Simulation summary

When orthorhombic Ti2PdSiGe (space group Pmc2_1) is calculated with r²SCAN, the S-wave velocity of the polycrystalline material is 3.699 km/s and the Debye temperature (elastic) is 493.9 K.